Relaxed structures from a DFT study of Hf(cyclo[CCHCHCHCH])(CH3)2Cp adsorbed on Hf/N-terminated HfN(100)

They can include metastable forms and reference structures, such as a clean host or a free molecule. Learned potentials proposed many of the starting structures, and made any amorphous part.

A slab (C12H15Hf61N60), relaxed in rev-vdW-DF2 with the first 60 atoms held:
148
Lattice="13.205 0 0 -6.2141 11.6514 0 0 0 27.5" pbc="T T F"
N 0.01 0 6
Hf 8.166 0.388 6
N 3.117 0.777 6
Hf 11.273 1.165 6
N 6.224 1.554 6
Hf 1.175 1.942 6
N 9.331 2.33 6
Hf 4.282 2.719 6
N -0.767 3.107 6
Hf 7.389 3.495 6
N 2.34 3.884 6
Hf 10.496 4.272 6
N 5.447 4.661 6
Hf 0.398 5.049 6
N 8.554 5.437 6
Hf 3.505 5.826 6
N -1.544 6.214 6
Hf 6.613 6.603 6
N 1.563 6.991 6
Hf -3.485 7.379 6
N 4.671 7.768 6
Hf -0.378 8.156 6
N 7.778 8.544 6
Hf 2.729 8.933 6
N -2.32 9.321 6
Hf 5.836 9.71 6
N 0.787 10.098 6
Hf -4.262 10.486 6
N 3.894 10.875 6
Hf -1.155 11.263 6
Hf 0.01 0 8.265
N 8.166 0.388 8.265
Hf 3.117 0.777 8.265
N 11.273 1.165 8.265
Hf 6.224 1.554 8.265
N 1.175 1.942 8.265
Hf 9.331 2.33 8.265
N 4.282 2.719 8.265
Hf -0.767 3.107 8.265
N 7.389 3.495 8.265
Hf 2.34 3.884 8.265
N 10.496 4.272 8.265
Hf 5.447 4.661 8.265
N 0.398 5.049 8.265
Hf 8.554 5.437 8.265
N 3.505 5.826 8.265
Hf -1.544 6.214 8.265
N 6.613 6.603 8.265
Hf 1.563 6.991 8.265
N -3.485 7.379 8.265
Hf 4.671 7.768 8.265
N -0.378 8.156 8.265
Hf 7.778 8.544 8.265
N 2.729 8.933 8.265
Hf -2.32 9.321 8.265
N 5.836 9.71 8.265
Hf 0.787 10.098 8.265
N -4.262 10.486 8.265
Hf 3.894 10.875 8.265
N -1.155 11.263 8.265
Hf 8.156 0.372 10.498
Hf 11.268 1.16 10.529
Hf 1.167 1.941 10.527
Hf 4.292 2.716 10.53
Hf 7.387 3.488 10.529
Hf 10.503 4.284 10.534
Hf 0.393 5.072 10.532
Hf 3.488 5.829 10.529
Hf 6.615 6.595 10.527
Hf -3.463 7.385 10.531
Hf 2.706 8.928 10.506
Hf 5.828 9.717 10.53
Hf -4.252 10.473 10.528
Hf -1.149 11.241 10.506
N 3.122 0.772 10.566
N 6.223 1.541 10.603
N 9.33 2.328 10.585
N -0.769 3.111 10.57
N 2.335 3.885 10.569
N 5.443 4.659 10.572
N 8.559 5.437 10.57
N -1.538 6.224 10.592
N 1.568 6.993 10.571
N 4.663 7.77 10.566
N 7.781 8.541 10.569
N -2.321 9.326 10.571
N 0.784 10.094 10.567
N 3.883 10.868 10.602
N -6.204 11.647 10.572
Hf -0.376 8.16 10.669
N 8.177 0.407 12.69
Hf 3.101 0.791 12.697
Hf 9.326 2.322 12.732
Hf -0.76 3.091 12.713
Hf 2.343 3.872 12.709
Hf 5.447 4.648 12.72
Hf 8.537 5.435 12.713
Hf 4.691 7.761 12.697
Hf 7.765 8.541 12.709
N 2.748 8.927 12.716
N -1.171 11.277 12.716
Hf 6.99 11.645 12.72
Hf 6.244 1.534 12.785
N 10.488 4.258 12.842
N 0.409 5.023 12.83
N 3.526 5.812 12.822
Hf -1.555 6.194 12.82
N -3.513 7.376 12.83
N -4.284 10.498 12.821
Hf 3.868 10.884 12.783
N 11.265 1.162 12.852
N 1.171 1.936 12.858
N 4.285 2.706 12.872
N 7.39 3.487 12.852
N 6.609 6.596 12.858
Hf 1.58 6.988 12.872
N -0.363 8.181 12.911
Hf -2.331 9.333 12.871
N 5.823 9.706 12.871
Hf 0.811 10.139 12.861
H -2.108 5.264 14.947
H 2.937 7.667 14.941
H -2.385 10.837 14.943
Hf -0.354 8.197 15.105
C 1.958 7.245 15.233
C -2.289 9.775 15.235
C 0.874 10.257 15.213
H 5.518 0.222 15.428
H 3.045 9.652 15.445
C 2.315 10.459 15.37
C 0.362 11.619 15.36
C -1.654 6.018 15.608
H 2.147 6.227 15.604
H -3.277 9.454 15.598
C 8.831 0.158 15.664
C 7.615 0.88 15.658
H 9.812 0.547 15.944
H 7.485 1.929 15.934
H 0.362 5.149 15.996
H -3.372 7.38 16.017
H 1.716 7.849 16.136
H -1.649 9.848 16.141
C -0.398 5.877 16.26
C -2.368 7.054 16.271
C -0.332 6.832 17.305
C -1.55 7.56 17.311
H 0.501 6.977 17.988
H -1.812 8.359 18

A slab (C12H15Hf61N60), relaxed in rev-vdW-DF2 with the first 60 atoms held:
148
Lattice="13.205 0 0 -6.2141 11.6514 0 0 0 27.5" pbc="T T F"
N 0.01 0 6
Hf 8.166 0.388 6
N 3.117 0.777 6
Hf 11.273 1.165 6
N 6.224 1.554 6
Hf 1.175 1.942 6
N 9.331 2.33 6
Hf 4.282 2.719 6
N -0.767 3.107 6
Hf 7.389 3.495 6
N 2.34 3.884 6
Hf 10.496 4.272 6
N 5.447 4.661 6
Hf 0.398 5.049 6
N 8.554 5.437 6
Hf 3.505 5.826 6
N -1.544 6.214 6
Hf 6.613 6.603 6
N 1.563 6.991 6
Hf -3.485 7.379 6
N 4.671 7.768 6
Hf -0.378 8.156 6
N 7.778 8.544 6
Hf 2.729 8.933 6
N -2.32 9.321 6
Hf 5.836 9.71 6
N 0.787 10.098 6
Hf -4.262 10.486 6
N 3.894 10.875 6
Hf -1.155 11.263 6
Hf 0.01 0 8.265
N 8.166 0.388 8.265
Hf 3.117 0.777 8.265
N 11.273 1.165 8.265
Hf 6.224 1.554 8.265
N 1.175 1.942 8.265
Hf 9.331 2.33 8.265
N 4.282 2.719 8.265
Hf -0.767 3.107 8.265
N 7.389 3.495 8.265
Hf 2.34 3.884 8.265
N 10.496 4.272 8.265
Hf 5.447 4.661 8.265
N 0.398 5.049 8.265
Hf 8.554 5.437 8.265
N 3.505 5.826 8.265
Hf -1.544 6.214 8.265
N 6.613 6.603 8.265
Hf 1.563 6.991 8.265
N -3.485 7.379 8.265
Hf 4.671 7.768 8.265
N -0.378 8.156 8.265
Hf 7.778 8.544 8.265
N 2.729 8.933 8.265
Hf -2.32 9.321 8.265
N 5.836 9.71 8.265
Hf 0.787 10.098 8.265
N -4.262 10.486 8.265
Hf 3.894 10.875 8.265
N -1.155 11.263 8.265
Hf 8.164 0.39 10.53
Hf 11.267 1.169 10.529
Hf 1.184 1.937 10.532
Hf 4.275 2.71 10.536
Hf 7.388 3.496 10.532
Hf 10.494 4.274 10.53
Hf 0.4 5.047 10.529
Hf 3.51 5.823 10.528
Hf 6.617 6.613 10.536
Hf -3.483 7.405 10.54
Hf -0.399 8.168 10.524
Hf 2.731 8.932 10.529
Hf 5.843 9.704 10.532
Hf -4.24 10.473 10.543
Hf -1.177 11.249 10.54
N 3.114 0.771 10.573
N 6.216 1.546 10.573
N 9.327 2.333 10.565
N -0.764 3.106 10.568
N 2.341 3.883 10.566
N 5.45 4.659 10.569
N 8.558 5.448 10.573
N -1.546 6.219 10.575
N 1.558 6.994 10.571
N 4.672 7.767 10.567
N 7.781 8.55 10.573
N -2.318 9.32 10.568
N 0.781 10.098 10.574
N 3.896 10.873 10.568
N -6.199 11.649 10.564
Hf -0.005 0.009 12.703
Hf 6.228 1.56 12.718
Hf 9.332 2.33 12.721
Hf -0.77 3.108 12.72
Hf 2.34 3.885 12.718
Hf 5.446 4.662 12.72
Hf 8.55 5.431 12.719
Hf -1.537 6.208 12.719
Hf 1.571 6.987 12.714
Hf 4.669 7.767 12.719
Hf 0.795 10.095 12.719
Hf 3.892 10.878 12.72
Hf 3.102 0.782 12.777
N 1.163 1.948 12.842
N -3.483 7.369 12.83
N -0.351 8.139 12.791
Hf 7.766 8.556 12.776
N 5.825 9.717 12.842
N -4.266 10.489 12.811
N -1.144 11.266 12.829
N 8.163 0.389 12.86
N 11.268 1.168 12.858
N 4.283 2.722 12.854
N 7.388 3.496 12.859
N 10.494 4.275 12.86
N 0.4 5.051 12.856
N 3.508 5.824 12.86
N 6.61 6.6 12.855
N 2.728 8.931 12.856
Hf -2.304 9.311 12.905
H 3.713 0.231 14.911
H 8.547 8.31 14.909
H 1.892 0.497 15.049
H 7.423 9.764 15.076
C -1.97 9.114 15.194
C 2.854 0.392 15.594
C 7.998 8.976 15.606
H -0.732 10.911 15.748
H -2.986 7.186 15.759
H 3.026 1.334 16.137
C -2.376 8.039 16.061
C -1.204 9.976 16.055
H 7.273 8.358 16.159
Hf -3.562 10.081 16.782
C -1.939 8.271 17.391
C -1.203 9.488 17.387
H 0.91 0.994 17.61
H 6.569 10.308 17.667
C 1.241 0.081 18.098
C 7.533 10.505 18.127
H -0.721 9.949 18.248
H -2.123 7.635 18.256
C -4.88 9.563 18.841
C -3.746 11.557 18.797
H 3.236 0.663 18.94
H 8.069 8.523 19.028
C -3.703 10.224 19.276
H -2.9 9.781 19.859

A slab (C12H15Hf61N60), relaxed in rev-vdW-DF2 with the first 60 atoms held:
148
Lattice="13.205 0 0 -6.2141 11.6514 0 0 0 27.5" pbc="T T F"
N 0.01 0 6
Hf 8.166 0.388 6
N 3.117 0.777 6
Hf 11.273 1.165 6
N 6.224 1.554 6
Hf 1.175 1.942 6
N 9.331 2.33 6
Hf 4.282 2.719 6
N -0.767 3.107 6
Hf 7.389 3.495 6
N 2.34 3.884 6
Hf 10.496 4.272 6
N 5.447 4.661 6
Hf 0.398 5.049 6
N 8.554 5.437 6
Hf 3.505 5.826 6
N -1.544 6.214 6
Hf 6.613 6.603 6
N 1.563 6.991 6
Hf -3.485 7.379 6
N 4.671 7.768 6
Hf -0.378 8.156 6
N 7.778 8.544 6
Hf 2.729 8.933 6
N -2.32 9.321 6
Hf 5.836 9.71 6
N 0.787 10.098 6
Hf -4.262 10.486 6
N 3.894 10.875 6
Hf -1.155 11.263 6
Hf 0.01 0 8.265
N 8.166 0.388 8.265
Hf 3.117 0.777 8.265
N 11.273 1.165 8.265
Hf 6.224 1.554 8.265
N 1.175 1.942 8.265
Hf 9.331 2.33 8.265
N 4.282 2.719 8.265
Hf -0.767 3.107 8.265
N 7.389 3.495 8.265
Hf 2.34 3.884 8.265
N 10.496 4.272 8.265
Hf 5.447 4.661 8.265
N 0.398 5.049 8.265
Hf 8.554 5.437 8.265
N 3.505 5.826 8.265
Hf -1.544 6.214 8.265
N 6.613 6.603 8.265
Hf 1.563 6.991 8.265
N -3.485 7.379 8.265
Hf 4.671 7.768 8.265
N -0.378 8.156 8.265
Hf 7.778 8.544 8.265
N 2.729 8.933 8.265
Hf -2.32 9.321 8.265
N 5.836 9.71 8.265
Hf 0.787 10.098 8.265
N -4.262 10.486 8.265
Hf 3.894 10.875 8.265
N -1.155 11.263 8.265
Hf 8.176 0.407 10.528
Hf 11.27 1.188 10.51
Hf 1.162 1.947 10.491
Hf 4.283 2.717 10.532
Hf 7.417 3.505 10.522
Hf 0.382 5.045 10.519
Hf 3.509 5.826 10.532
Hf 6.633 6.594 10.534
Hf -3.486 7.356 10.531
Hf -0.386 8.145 10.532
Hf 2.732 8.932 10.523
Hf 5.839 9.718 10.532
Hf -4.267 10.494 10.53
Hf -1.156 11.264 10.524
N 0.005 0.01 10.606
N 3.112 0.781 10.573
N 6.232 1.564 10.573
N 9.333 2.332 10.589
N -0.77 3.108 10.565
N 2.336 3.883 10.589
N 5.457 4.657 10.575
N 8.554 5.434 10.593
N -1.548 6.206 10.593
N 1.562 6.984 10.565
N 4.682 7.767 10.562
N 7.783 8.544 10.582
N -2.329 9.318 10.565
N 0.788 10.099 10.575
N 3.899 10.887 10.563
Hf 10.494 4.274 10.655
Hf 3.111 0.784 12.728
N 11.247 1.152 12.718
Hf 6.211 1.543 12.711
N 1.196 1.924 12.67
Hf 5.436 4.667 12.712
Hf 1.591 7.002 12.707
Hf 4.672 7.77 12.712
Hf 7.769 8.56 12.72
Hf -2.323 9.349 12.704
Hf 0.786 10.1 12.714
Hf 3.89 10.85 12.698
Hf 0.021 0.03 12.814
N 8.161 0.381 12.827
Hf -0.709 3.107 12.844
N 7.38 3.477 12.765
Hf 2.336 3.868 12.755
N 0.44 5.07 12.768
Hf -1.52 6.244 12.823
N 6.604 6.606 12.838
N -3.494 7.416 12.818
N -0.363 8.177 12.839
N -4.266 10.494 12.845
Hf 9.352 2.316 12.895
N 4.285 2.719 12.861
N 10.51 4.251 12.885
Hf 8.566 5.445 12.918
N 3.508 5.825 12.864
N 2.731 8.936 12.859
N 5.836 9.724 12.872
N -1.152 11.268 12.861
H -1.588 7.568 14.968
H 9.653 1.211 15.15
Hf 10.732 4.331 15.096
H 7.35 4.457 15.076
C -0.571 2.784 15.151
H 11.732 0.723 15.287
C -0.57 1.333 15.257
C 9.44 2.283 15.343
C 8.232 5.098 15.26
C 0.836 3.105 15.367
H 1.245 4.113 15.466
H 0.384 5.816 15.49
H 7.87 6.107 15.527
C 0.724 0.834 15.551
C 1.599 1.947 15.625
H 8.369 2.357 15.598
C -1.661 6.697 15.629
H -5.247 11.457 15.824
H 2.654 1.924 15.906
C -0.589 5.825 15.973
H 8.628 4.696 16.213
H 9.984 2.431 16.307
C -2.73 6.44 16.526
H -3.679 6.965 16.539
C -1.012 5.009 17.054
C -2.336 5.396 17.401
H -0.423 4.234 17.533
H 10.276 4.987 18.217

A slab (C12H15Hf61N60), relaxed in rev-vdW-DF2 with the first 60 atoms held:
148
Lattice="13.205 0 0 -6.2141 11.6514 0 0 0 27.5" pbc="T T F"
N 0.01 0 6
Hf 8.166 0.388 6
N 3.117 0.777 6
Hf 11.273 1.165 6
N 6.224 1.554 6
Hf 1.175 1.942 6
N 9.331 2.33 6
Hf 4.282 2.719 6
N -0.767 3.107 6
Hf 7.389 3.495 6
N 2.34 3.884 6
Hf 10.496 4.272 6
N 5.447 4.661 6
Hf 0.398 5.049 6
N 8.554 5.437 6
Hf 3.505 5.826 6
N -1.544 6.214 6
Hf 6.613 6.603 6
N 1.563 6.991 6
Hf -3.485 7.379 6
N 4.671 7.768 6
Hf -0.378 8.156 6
N 7.778 8.544 6
Hf 2.729 8.933 6
N -2.32 9.321 6
Hf 5.836 9.71 6
N 0.787 10.098 6
Hf -4.262 10.486 6
N 3.894 10.875 6
Hf -1.155 11.263 6
Hf 0.01 0 8.265
N 8.166 0.388 8.265
Hf 3.117 0.777 8.265
N 11.273 1.165 8.265
Hf 6.224 1.554 8.265
N 1.175 1.942 8.265
Hf 9.331 2.33 8.265
N 4.282 2.719 8.265
Hf -0.767 3.107 8.265
N 7.389 3.495 8.265
Hf 2.34 3.884 8.265
N 10.496 4.272 8.265
Hf 5.447 4.661 8.265
N 0.398 5.049 8.265
Hf 8.554 5.437 8.265
N 3.505 5.826 8.265
Hf -1.544 6.214 8.265
N 6.613 6.603 8.265
Hf 1.563 6.991 8.265
N -3.485 7.379 8.265
Hf 4.671 7.768 8.265
N -0.378 8.156 8.265
Hf 7.778 8.544 8.265
N 2.729 8.933 8.265
Hf -2.32 9.321 8.265
N 5.836 9.71 8.265
Hf 0.787 10.098 8.265
N -4.262 10.486 8.265
Hf 3.894 10.875 8.265
N -1.155 11.263 8.265
Hf 8.186 0.376 10.524
Hf 11.271 1.14 10.54
Hf 1.171 1.932 10.536
Hf 4.278 2.721 10.528
Hf 7.388 3.497 10.529
Hf 10.499 4.271 10.53
Hf 0.399 5.048 10.532
Hf 3.512 5.835 10.536
Hf 6.604 6.607 10.532
Hf -3.479 7.376 10.529
Hf -0.376 8.155 10.53
Hf 2.75 8.946 10.54
Hf 5.814 9.723 10.543
Hf -4.27 10.492 10.532
Hf -1.157 11.264 10.529
N 3.116 0.777 10.566
N 6.229 1.55 10.571
N 9.334 2.326 10.575
N -0.77 3.097 10.573
N 2.338 3.885 10.569
N 5.446 4.662 10.567
N 8.552 5.438 10.568
N -1.539 6.212 10.565
N 1.571 6.999 10.573
N 4.673 7.773 10.573
N 7.773 8.547 10.564
N -2.322 9.323 10.568
N 0.792 10.098 10.575
N 3.891 10.876 10.568
N -6.208 11.646 10.573
Hf 3.119 0.777 12.718
Hf 6.217 1.558 12.714
Hf 9.325 2.337 12.719
Hf -0.763 3.114 12.718
Hf 2.342 3.883 12.72
Hf 5.448 4.659 12.718
Hf 8.558 5.437 12.72
Hf -1.544 6.214 12.721
Hf 1.56 6.984 12.719
Hf 7.793 8.535 12.703
Hf -2.318 9.318 12.72
Hf 0.778 10.101 12.719
N 8.138 0.405 12.791
N 11.27 1.176 12.829
N 6.624 6.596 12.842
Hf 4.686 7.763 12.777
N 2.718 8.93 12.83
N 5.84 9.707 12.811
N -4.251 10.479 12.842
Hf -6.192 11.64 12.776
N 1.178 1.944 12.854
N 4.28 2.72 12.86
N 7.388 3.494 12.856
N 10.498 4.27 12.86
N 0.4 5.048 12.859
N 3.505 5.823 12.855
N -3.48 7.376 12.858
N -0.375 8.155 12.86
Hf 3.877 10.885 12.905
N -1.154 11.265 12.856
H 12.441 0.247 14.903
H 4.087 8.315 14.916
H 5.908 8.052 15.054
H 7.356 10.447 15.069
C 3.544 11.084 15.193
C 4.947 8.159 15.6
C 6.781 11.236 15.599
H 10.766 1.365 15.756
H 2.316 9.281 15.751
H 0.515 0.205 16.148
C 10.16 0.51 16.059
H 4.777 7.219 16.147
C 2.784 10.218 16.057
Hf 5.143 10.127 16.781
C 9.726 0.278 17.39
C 2.782 10.708 17.388
H 6.902 7.575 17.614
H -4.983 9.919 17.658
C 6.567 8.489 18.099
C 7.26 9.719 18.121
H 9.907 0.915 18.254
H 2.304 10.246 18.25
C 5.341 8.66 18.801
C 6.466 10.66 18.835
H 4.577 7.899 18.949
H 12.932 0.051 19.017
C 5.293 9.995 19.275
H 4.49 10.436 19.858
